First-principles data

[harmonic transition-state theory on rev-vdW-DF2] dissociation of adsorbed Al(CH3)BrCl into adsorbed Al(CH3)Cl and Br on the Al/Sc-terminated Al3Sc(111) surface (remark: this method missed its lab check on barriers): log₁₀ of the forward rate constant kf (s⁻¹) at 200 °C = 11.4, log₁₀ of the forward rate constant kf (s⁻¹) at 300 °C = 11.5, log₁₀ of the forward rate constant kf (s⁻¹) at 400 °C = 11.6, 300 °C reverse rate constant per site at unit coverages, log10(k/s⁻¹) = 9.6, log10 of the reactive sticking probability at 300 °C = 0.0
[r²SCAN on r²SCAN+rVV10 geometries] bare Ru(0001), C atom (in C10H9Ru; bonded to H, 2 C and Ru; one of 7 alike) of reacted RuCp2 (split into C10H9Ru (on Ru) and H (on Ru)), coverage 0.99 per nm² (remark: other products may be lower): net Bader charge of the carbon atom in the ground state = -0.15 e, net Bader charge of the core-ionized carbon atom, core-hole charge included = -1.25 e, change in adsorbate Bader electron population from the ground state to the core-hole state (overestimates electron transfer) = 0.79, difference between the highest and lowest initial-state C 1s shifts of like atoms = 0.23 eV
[r²SCAN+rVV10//rev-vdW-DF2] Ti(C6H6)2 on Al-terminated Al3Ti(110) (remark: the same calculation in rev-vdW-DF2 missed its lab check): adsorption energy ΔE_ads (exothermic negative) = -0.80 eV, formation energy (reference species: Ti(s), CH4(g), H2(g)) = 13.52 eV
[HSE06 (relaxed in HSE06) + transition-state theory with r²SCAN prefactors] H interstitial in amorphous In-Ga-Zn-O (In:Ga:Zn = 1:4:1), 174-atom model no. 5 (remark: a learned potential made the glass; the activation energy is too high, to judge by measurements): log10 of the effective defect diffusivity in cm²/s at 300 °C, Fermi level at the conduction band minimum, including trapping at charge -1 = -14.3
[PBEsol + Landauer transport] C in the core of the Σ5 (001) CSL twist boundary in bcc Mo, interstitial solute, N/A = 1.01 nm⁻² (remark: the same calculation in r2SCAN missed its lab check on pure metals' clean boundaries; may not be converged): segregation-induced change in GB specific resistance = 0.020 fΩ m², specific resistance (resistance × area) = 1.09 fΩ m², ⟨R⟩, average electron reflection probability = 58.1 %, area-normalised Landauer conductance, G/A = 0.5325 ×10¹⁵ S/m²
[r²SCAN+rVV10] clean Si(001)-2x1 with its in-plane lattice constant changed by −1.5%, reaction C (second layer) + Si (top layer) → C (top layer) + Si (second layer) (direct exchange between the top two layers; the two bonded atoms swap places directly, with no adatom or vacancy to help), surface cell area 2.29 nm² (remark: a bare dimer is flat rather than buckled in some state): zero-point correction to the activation barrier = -0.02 eV, ΔZPE of reaction = 0.04 eV
[rev-vdW-DF2] ring opening of adsorbed cyclo[CCHCHCHCH] to adsorbed CHCHCHCHC on the mixed N/Ti-terminated TiN(100) surface (remark: this method missed its lab check): activation energy from the adsorbed reactant = 1.86 eV
[rev-vdW-DF2] reaction Ti(CH2)* → Ti* + CH2* on Si-terminated TiSi(210) (axes b < c < a) (remark: this method missed its lab check): activation energy from the adsorbed reactant = 0.59 eV
[DFT-PBEsol] Ru-alloyed Rh(111), with a top-layer Ru fraction of 0.25 (remark: the added element's arrangement is assumed): work function = 5.3 eV
[r²SCAN+rVV10] polar o-HfO2 co-doped on the cation sublattice with Al (6.25%) and Nb (6.25%), (001) film, biaxial strain ε = 0%, one quasi-random cation arrangement in a Hf28Al2Nb2O64 cell (remark: not checked against measurements): calculated E_gap (counting any defect levels) = 3.6 eV
[LAK on r²SCAN geometries] a-InGaZnO (In:Ga:Zn = 3:1:1), O vacancy holding one H (charge 0; with one electron trapped on metals) (remark: not checked against measurements; a learned potential made the glass; such forms are almost never the stable ones; most sites may ionize in a larger cell): square root of the second central moment of the full In, Ga and H EPR hyperfine pattern (mean over 5 sites) = 342.8 mT, total In, Ga and H hyperfine broadening of the ESR signal (1σ), lowest of 5 sites = 148.1 mT, rms width of the whole ESR spectrum from In, Ga and H hyperfine splittings (largest of 5 sites) = 496.5 mT, 1σ spread over 5 sites in the rms width of the full EPR spectrum due to In, Ga and H hyperfine splittings = 145.6 mT
[r²SCAN+rVV10] periodic (111) heterostructure of alternating SrTiO3 and CaZrO3 perovskite layers, 2 and 2 cation planes in turn, stress-free, space group R3, pseudocubic axes a ≤ b ≤ c (remark: this method missed its lab check; the cell is polar, so this may be a frozen ferroelectric's response; omits the quantum motion that keeps real SrTiO3 non-polar): polar soft-mode frequency ωSM along a = 215 cm⁻¹, soft-mode frequency (E ∥ b) = 192 cm⁻¹, soft-mode frequency ωs in the c direction = 214 cm⁻¹, ratio of the soft-mode dielectric strength to the ionic permittivity along a = 0.10, relative contribution of the soft mode to the lattice dielectric constant along b = 0.13, soft-mode share of the c-axis lattice permittivity = 0.18
[ωB97M-V//ωB97X-D3(BJ)] gas-phase dissociative ionization e⁻ + GeMe3(OPh) → GeMe3⁺ + OPh + 2 e⁻ (remark: not checked against measurements): thermochemical reaction threshold ΔE(0 K) = 9.60 eV
[scalar-relativistic ωB97M-V] free pair of neutral iodine and barium atoms, spin treatment: unrestricted, state: lowest found (remark: unlike r2SCAN's): net number of unpaired spins at a separation of 1.1 Å = 1, net number of unpaired spins at a separation of 1.3 Å = 1
[DFT-r2SCAN] low-density non-crystalline InGaZnO4 (mass density 5.24 g/cm³), Ga atom (bonded to 4 O; 3.98 Å from the defect) at interstitial H (charge -1; as H on metal; nearest metals In at 1.8 Å, Zn at 2.0 Å, Zn at 2.4 Å, Zn at 2.5 Å and In at 3.2 Å) (remark: not checked against measurements; a learned potential made the glass; usually not the lowest form at this charge; without the cell's charged background, about 0.2 eV higher per unit of positive charge; with the core hole its sign may differ): initial-state Ga 1s core-level binding energy shift relative to the Ga average in the defect-free film = -0.03 eV, Ga 1s binding energy shift without final-state effects, relative to the same atom in the absence of the defect = -0.22 eV
[LC-ωPBE-D3(BJ)/SMD//B3LYP-D4] NbO(OH)2-NHNbO(OH)2 + H2O2 reaction (aq, Nb–N cleavage, O–O retained, cluster model of oxidized Nb nitride surface), 1 M etchant, 3 more waters treated explicitly, bond from the metal to the incoming group forms first (remark: this method missed its lab check; in ωB97M-V/SMD it lies below a neighboring minimum, so is no barrier from that side; includes the metal's uptake of water; the metal may hold too few waters; forms with a further bridge, which can be much lower, were left out): Gibbs free energy change from the isolated reactants to the second transition state (hydrogen transfer) at 25 °C = -50.0 kJ mol⁻¹
[r²SCAN-D4/SMD//B3LYP-D4] aqueous reaction with reactants HF and GeH(OH)2(GeH3) and products H2 and GeF(OH)2(GeH3), solutes in molecular (undissociated) form, 1 M in pure water, implicit solvation only (remark: checked against only a few measurements; the continuum hydrates HF too weakly): free energy of reaction ΔGr (T = 25 °C) = -64.4 kJ mol⁻¹
[B2GP-PLYP-D3(BJ)//ωB97X-D3(BJ)] gas-phase dissociative ionization e⁻ + SeMe(SiH3) → SeMe + SiH3⁺ + 2 e⁻ (remark: not checked against measurements): thermochemical reaction threshold ΔE(0 K) = 11.11 eV
[DFT-r2SCAN] interstitial nitrogen impurity at the Σ5 (310)[001] symmetric tilt grain boundary of CsCl-type RhAl, area per solute atom of 0.84 nm² (remark: not checked against measurements): E_seg,min (bulk interstitial reference in RhAl, negative = bound) = -2.75 eV
[CCSD(T)//ωB97X-D3(BJ)] the gas-phase ligand exchange BBr3 + Si2H6 → BHBr2 + SiH3SiH2Br (remark: not checked against measurements; its basis overbinds saddles with such heavy atoms, so the barrier is probably too low): activation enthalpy at 298 K relative to the separated reactants on the singlet surface = 82.1 kJ mol⁻¹
[DFT-PBEsol] wurtzite ZnO with Ca on 25% of the cation sites, (0001) film at -1% biaxial strain, one quasi-random Zn36Ca12O48 cell (remark: not checked against measurements): static dielectric constant perpendicular to c at fixed strain = 8.93, static relative permittivity εr along c at constant strain = 10.45
[optB88-vdW//r²SCAN+rVV10] amorphous Si3N4 with 4.3 NH2 and 4.3 NH per nm², reaction [C5H9O2]* + Mo(CO)6 → [C5H9O2]Mo(CO)5* + CO at a full inhibitor layer of pivalic acid (bound by tBuCOOH + NH2* → C5H9O2* + NH3; 3.4 per nm²), less one molecule per cell,, 1.16 nm² cell (remark: not checked against measurements; its edge-sharing tetrahedra may be unusually reactive; one patch of a glass that a learned potential made; the slab has a lower form): energy of the transition state with respect to the separated reactants = 0.59 eV, activation energy from the adsorbed state = 1.40 eV, ΔE_rxn (separated reactants → adsorbed products) = 0.21 eV, energy of the separated products relative to the separated reactants = 0.23 eV
[LAK on r²SCAN geometries] amorphous In-Ga-Zn oxide (In:Ga:Zn = 5:1:3), O atom (bonded to 4 In; 3.89 Å from the defect) at an O vacancy holding one H (charge +1; as H on metal; the missing O was bonded to 3 In and 1 Zn; nearest metals In at 2.0 Å, In at 2.2 Å, Zn at 2.2 Å, In at 2.7 Å and In at 3.5 Å) (remark: such values missed their lab check; a learned potential made the glass): C_Q (e²qQ/h) of ¹⁷O = 0.92 MHz
[BEEF-vdW on rev-vdW-DF2 geometries] adsorbate-free W(110) surface, ordered monolayer of the sulfonic acid C4H10O3S (R-SO3H → RSO3* + ½ H2, R = butyl), grafting density 4.72 molecules/nm², 1 per simulation cell (remark: this kind of calculation missed its lab check; such changes were mostly too negative): work-function modification Δϕ due to the coating = -3.34 eV